With transition-state theory on rev-vdW-DF2//r²SCAN+rVV10, we obtain for aniline adsorbed on α-cristobalite SiO2(101) surface with 4.9 Cl atoms per nm² (1.63 nm² cell, gas at 10 Pa) (remark: not checked against measurements) a log₁₀ of the equilibrium fractional surface coverage of the undissociated molecule at 250 °C, reactions excluded of -9.3.